Calculated properties

a-InGaZnO (In:Ga:Zn = 2:1:1), O atom (bonded to 3 In; 3.77 Å from the defect) at interstitial H (charge +1; as a hydroxyl; nearest metals Zn at 2.2 Å, Ga at 2.4 Å, Zn at 2.4 Å, In at 2.6 Å and In at 2.8 Å) by HSE06 on r²SCAN geometries (remark: such values missed their lab check; a learned potential made the glass) => ¹⁷O quadrupolar coupling constant C_Q 4.62 MHz
a-InGaZnO (In:Ga:Zn = 4:1:1), O atom (bonded to 3 In and 1 Zn at 1.91 to 2.22 Å), quenched structure 1, no defects by LAK on r²SCAN geometries (remark: such values missed their lab check; a learned potential made the glass) => ¹⁷O quadrupolar coupling constant C_Q -2.18 MHz
amorphous In-Ga-Zn oxide (In:Ga:Zn = 2:2:1), O atom (bonded to 2 In, 1 Ga and 1 Zn at 1.98 to 2.22 Å), defect-free, quenched sample 6 by HSE06 on r²SCAN geometries (remark: such values missed their lab check; a learned potential made the glass) => ¹⁷O quadrupolar coupling constant C_Q -2.51 MHz
a-InGaZnO (In:Ga:Zn = 3:1:1), O atom (bonded to 1 In and 3 Zn; 3.16 Å from the defect) at interstitial H (charge -1; as a hydroxyl; nearest metals In at 2.5 Å, Zn at 2.7 Å, In at 2.7 Å, In at 2.8 Å and In at 3.1 Å) by LAK on r²SCAN geometries (remark: such values missed their lab check; a learned potential made the glass; it may ionize in a larger cell; metals trap two of the electrons, and in HSE06 such forms are almost never as stable as charge +1; includes a lasting rearrangement of the glass) => ¹⁷O quadrupolar coupling constant C_Q -3.22 MHz
Ga2O3 in the amorphous state, O atom (bonded to 3 Ga; 3.51 Å from the defect) at interstitial H (charge -1; as a hydroxyl; nearest metals Ga at 2.4 Å, Ga at 2.4 Å, Ga at 2.8 Å, Ga at 3.2 Å and Ga at 3.4 Å) by HSE06 on r²SCAN geometries (remark: such values missed their lab check; a learned potential made the glass; metals trap two of the electrons, and in HSE06 such forms are almost never as stable as charge +1; includes a lasting rearrangement of the glass) => ¹⁷O quadrupolar coupling constant C_Q 4.26 MHz
InGaZnO4 in the amorphous state, O atom (bonded to 1 In, 1 Ga and 1 Zn; 3.77 Å from the defect) at an O vacancy (charge 0; the missing O was bonded to 1 In, 2 Ga and 1 Zn; nearest metals In at 1.6 Å, Zn at 2.0 Å, Ga at 2.3 Å, Ga at 2.5 Å and Ga at 2.8 Å) by r2SCAN (remark: such values missed their lab check; a learned potential made the glass; the sign means little, as η is near 1) => ¹⁷O quadrupolar coupling constant C_Q -4.42 MHz, EFG asymmetry parameter η 0.91
a-InGaZnO (In:Ga:Zn = 4:2:3), O atom (bonded to 1 In, 1 Ga and 1 Zn at 1.83 to 2.05 Å), quenched structure 2, no defects by HSE06 on r²SCAN geometries (remark: such values missed their lab check; a learned potential made the glass) => ¹⁷O quadrupolar coupling constant C_Q 4.30 MHz
amorphous In-Ga-Zn oxide (In:Ga:Zn = 1:4:1), O atom (bonded to 2 In and 1 Ga; 4.00 Å from the defect) at an O vacancy (charge +2; the missing O was bonded to 1 In and 2 Ga; nearest metals In at 2.2 Å, Ga at 2.7 Å, Ga at 2.8 Å, In at 3.3 Å and Ga at 3.5 Å) by HSE06 on r²SCAN geometries (remark: such values missed their lab check; a learned potential made the glass) => ¹⁷O quadrupolar coupling constant C_Q 4.77 MHz